{"compound": "Ge5S2Se2Te", "space_group": "Cm", "method": "MACE-MPA-0 (machine-learned potential)", "remark": "doubtful: it relaxed to a cell whose proportions differ from the given one's by over 8%; without LO-TO splitting", "highest zone-center phonon [cm-1]": 246}
{"compound": "GaAl4PSb4", "space_group": "Imm2", "method": "GGA-PBEsol", "remark": "without LO-TO splitting", "highest zone-center phonon [cm-1]": 410}
{"compound": "LaRhNiAl2", "space_group": "P4/nmm", "method": "GGA-PBEsol", "remark": "without LO-TO splitting", "highest zone-center phonon [cm-1]": 340}
{"compound": "Co4NiCu", "space_group": "P3m1", "method": "EAM (force field)", "remark": "without LO-TO splitting", "highest zone-center phonon [cm-1]": 312}
{"compound": "Sr2CuO2ClBr", "space_group": "I4mm", "method": "MACE-MPA-0 (machine-learned potential)", "remark": "without LO-TO splitting", "highest zone-center phonon [cm-1]": 479}
{"compound": "SrAgTaS4", "space_group": "P2_1/m", "method": "GGA-PBEsol", "remark": "without LO-TO splitting", "highest zone-center phonon [cm-1]": 438}
{"compound": "IrPTe", "space_group": "P2_13", "method": "PET-OMAD-S (machine-learned potential)", "remark": "without LO-TO splitting", "highest zone-center phonon [cm-1]": 371}
{"compound": "Ni3AgSn3", "space_group": "Cm", "method": "GGA-PBEsol", "remark": "without LO-TO splitting", "highest zone-center phonon [cm-1]": 251}
{"compound": "Ni5Al", "space_group": "Pmmn", "method": "GGA-PBEsol", "remark": "without LO-TO splitting", "highest zone-center phonon [cm-1]": 350}
{"compound": "CaYPt4In2", "space_group": "P-6m2", "method": "PET-OMat-S (machine-learned potential)", "remark": "without LO-TO splitting", "highest zone-center phonon [cm-1]": 204}
{"compound": "Na4AgI5", "space_group": "R-3m", "method": "PET-OMat-S (machine-learned potential)", "remark": "without LO-TO splitting", "highest zone-center phonon [cm-1]": 167}
{"compound": "Co2NiCu2", "space_group": "R-3m", "method": "PET-OMat-S (machine-learned potential)", "remark": "without LO-TO splitting", "highest zone-center phonon [cm-1]": 273}
{"compound": "Sr2HfBiO6", "space_group": "P2_1/c", "method": "MACE-MPA-0 (machine-learned potential)", "remark": "without LO-TO splitting", "highest zone-center phonon [cm-1]": 677}
{"compound": "InAl3As3Sb", "space_group": "Cm", "method": "GGA-PBEsol", "remark": "without LO-TO splitting", "highest zone-center phonon [cm-1]": 354}
{"compound": "BaSr4Ca8", "space_group": "C2/m", "method": "MACE-MPA-0 (machine-learned potential)", "remark": "without LO-TO splitting", "highest zone-center phonon [cm-1]": 135}
{"compound": "CoNiCuAl2", "space_group": "P3m1", "method": "PET-OMat-S (machine-learned potential)", "remark": "without LO-TO splitting", "highest zone-center phonon [cm-1]": 392}
{"compound": "VRhNiZn", "space_group": "P4mm", "method": "PET-OMat-S (machine-learned potential)", "remark": "without LO-TO splitting", "highest zone-center phonon [cm-1]": 253}
{"compound": "Ta4WMn5", "space_group": "P4/mmm", "method": "GGA-PBEsol", "remark": "without LO-TO splitting", "highest zone-center phonon [cm-1]": 289}
{"compound": "ZrSnS4", "space_group": "Imma", "method": "MACE-MPA-0 (machine-learned potential)", "remark": "without LO-TO splitting", "highest zone-center phonon [cm-1]": 314}
{"compound": "Mn4Fe2PtNi3", "space_group": "P4mm", "method": "r²SCAN", "remark": "doubtful: it relaxed to a cell whose proportions differ from the given one's by over 8%; without LO-TO splitting", "highest zone-center phonon [cm-1]": 281}
{"compound": "MgPt2Ga", "space_group": "P6_3/mmc", "method": "GGA-PBEsol", "remark": "without LO-TO splitting", "highest zone-center phonon [cm-1]": 266}
{"compound": "Mg5AgIn4", "space_group": "P4/mmm", "method": "GGA-PBEsol", "remark": "without LO-TO splitting", "highest zone-center phonon [cm-1]": 221}
{"compound": "PdNiSn", "space_group": "P2_1/m", "method": "GGA-PBEsol", "remark": "without LO-TO splitting", "highest zone-center phonon [cm-1]": 233}
{"compound": "Ir4Co", "space_group": "R-3m", "method": "PET-OMat-S (machine-learned potential)", "remark": "without LO-TO splitting", "highest zone-center phonon [cm-1]": 256}
{"compound": "Pt7Cu5", "space_group": "C2/m", "method": "MEAM (force field)", "remark": "without LO-TO splitting", "highest zone-center phonon [cm-1]": 201}
{"compound": "PtPd4Ni4", "space_group": "I4/mmm", "method": "PET-OMat-S (machine-learned potential)", "remark": "without LO-TO splitting", "highest zone-center phonon [cm-1]": 217}
{"compound": "La2PtSn2", "space_group": "C2/m", "method": "PET-OMAD-S (machine-learned potential)", "remark": "without LO-TO splitting", "highest zone-center phonon [cm-1]": 164}
{"compound": "BaCa3Pd", "space_group": "I4mm", "method": "GGA-PBEsol", "remark": "without LO-TO splitting", "highest zone-center phonon [cm-1]": 191}
{"compound": "La3CrAl3Ge2", "space_group": "P-62m", "method": "SevenNet-l3i5 (machine-learned potential)", "remark": "without LO-TO splitting", "highest zone-center phonon [cm-1]": 234}
{"compound": "Ca2Cu2Ga", "space_group": "C2/c", "method": "GGA-PBEsol", "remark": "without LO-TO splitting", "highest zone-center phonon [cm-1]": 211}
{"compound": "Ti2ZnAl", "space_group": "P4/mmm", "method": "GGA-PBEsol", "remark": "without LO-TO splitting", "highest zone-center phonon [cm-1]": 312}
{"compound": "Mn3Fe4", "space_group": "I4mm", "method": "GGA-PBEsol", "remark": "doubtful; without LO-TO splitting", "highest zone-center phonon [cm-1]": 299}